DFT results

* HfNiSi₂V(100) slab [I4̄m2, no. 119], 5.6-Å-thick slab: PBE (remark: doubtful: it includes the strain energy of another functional's geometry) surface energy per unit area 1.97 J/m²
* CHfN₂Ti₂(101̄0) slab [P3̄m1, no. 164], 5.3-Å-thick slab: WC (remark: doubtful: it includes the strain energy of another functional's geometry) surface energy per unit area 3.46 J/m²
* rutile O₂Ru(100) slab, 11.2-Å-thick slab: WC (remark: doubtful: it includes the strain energy of another functional's geometry) surface energy per unit area 1.63 J/m²
* C₃Hf₂Zr(001) slab [Immm, no. 71], 9.8-Å-thick slab: PET-OMat-S (machine-learned potential) surface energy per unit area 3.29 J/m²
* ordered W₀.₇₅Mo₀.₂₅Si₂(010) slab [Cmmm, no. 65], 11.8-Å-thick slab: PET-OMAD-S (machine-learned potential) surface energy per unit area 2.46 J/m²
* NiPdSi₂(010) slab [Pmn2₁, no. 31], 16.1-Å-thick slab: PBEsol surface energy per unit area 1.94 J/m²
* ordered MgTe₀.₂₅Se₀.₇₅(112̄0) slab [R3m, no. 160], 8.7-Å-thick slab: PBE surface energy per unit area 0.37 J/m²
* wurtzite AlN [P63mc], (10-10) surface, 5.4 Å film: rVV10 (remark: doubtful: it includes the strain energy of another functional's geometry) surface energy per unit area 2.27 J/m²
* Ti2PdZn [P4/mmm], (110) surface, 4.5 Å film: PET-OMAD-S (machine-learned potential) surface energy per unit area 1.63 J/m²
* HfN₂W(112̄0) slab [P6̄m2, no. 187], 7.3-Å-thick slab: PET-OMat-S (machine-learned potential) surface energy per unit area 1.99 J/m²
* Heusler Co₂FeSi(110) slab, 6.0-Å-thick slab: PBE surface energy per unit area 1.95 J/m²
* CoO₂Pt(112̄0) slab [R3̄m, no. 166], 8.4-Å-thick slab: PBEsol surface energy per unit area 1.86 J/m²
* CaGe₂(112̄0) slab [P6₃mc, no. 186], 8.0-Å-thick slab: PBE (remark: doubtful: it includes the strain energy of another functional's geometry) surface energy per unit area 0.79 J/m²
* LiCoO2 [P4/mmm], (110) surface, 4.2 Å film: SevenNet-0 (machine-learned potential) surface energy per unit area 0.25 J/m²
* NiSi₂Ti(100) slab [Pmn2₁, no. 31], 5.7-Å-thick slab: PBEsol surface energy per unit area 1.68 J/m²
* PdSi(001) slab [P2₁3, no. 198], 4.9-Å-thick slab: MACE-MPA-0 (machine-learned potential) surface energy per unit area 0.66 J/m²
* AlIn₂NSb₂(100) slab [I4̄m2, no. 119], 6.2-Å-thick slab: r2SCAN (remark: doubtful: it includes the strain energy of another functional's geometry) surface energy per unit area 0.53 J/m²
* Mg₂OS(110) slab [P4/mmm, no. 123], 19.4-Å-thick slab: MACE-MPA-0 (machine-learned potential) surface energy per unit area -0.44 J/m²
* ordered In₀.₂₅Ga₀.₂₅Al₀.₅P(112̄0) slab [P3m1, no. 156], 7.8-Å-thick slab: SCAN (remark: doubtful: it includes the strain energy of another functional's geometry) surface energy per unit area 0.79 J/m²
* NiSi2 [P-3m1], (11-20) surface, 5.7 Å film: PBEsol surface energy per unit area 1.24 J/m²
* rock-salt BiLu(001) slab [Fm3̄m, no. 225], 12.4-Å-thick slab: revPBE (remark: doubtful: it includes the strain energy of another functional's geometry) surface energy per unit area 0.42 J/m²
* ordered PbS₀.₅Se₀.₅(112̄0) slab [R3̄m, no. 166], 8.5-Å-thick slab: r2SCAN (remark: doubtful: it includes the strain energy of another functional's geometry) surface energy per unit area 0.32 J/m²
* SrCd2Sb2 [P-3m1], (11-20) surface, 7.1 Å film: r2SCAN (remark: doubtful: it includes the strain energy of another functional's geometry) surface energy per unit area 0.55 J/m²
* CGe₃Si₄(010) slab [Cm, no. 8], 3.7-Å-thick slab: LDA surface energy per unit area 0.93 J/m²
* NaBaP [P-62m], (10-10) surface, 20.4 Å film: PBE (remark: doubtful: it includes the strain energy of another functional's geometry) surface energy per unit area 0.55 J/m²
* CuGaTe₂(112̄0) slab [R3̄m, no. 166], 6.0-Å-thick slab: PET-OMat-S (machine-learned potential) surface energy per unit area 0.33 J/m²
* CdSe₃Zn₂(112̄0) slab [P3m1, no. 156], 8.3-Å-thick slab: PET-OMAD-S (machine-learned potential) surface energy per unit area 0.33 J/m²
* NV(110) slab [F4̄3m, no. 216], 13.8-Å-thick slab: r2SCAN+rVV10 (remark: doubtful: it includes the strain energy of another functional's geometry) surface energy per unit area 1.82 J/m²
* AgSeTl(010) slab [Pnma, no. 62], 9.2-Å-thick slab: PET-MAD-S 1.6 (machine-learned potential) surface energy per unit area 0.30 J/m²
* C₂TaV(110) slab [P4/mmm, no. 123], 10.8-Å-thick slab: r2SCAN (remark: doubtful: it includes the strain energy of another functional's geometry) surface energy per unit area 1.45 J/m²
* CuPt-type GaAs₀.₅Sb₀.₅(112̄0) slab, 6.3-Å-thick slab: PBEsol surface energy per unit area 0.61 J/m²
* Ge₂MgSc(010) slab [Amm2, no. 38], 8.1-Å-thick slab: PBEsol surface energy per unit area 1.23 J/m²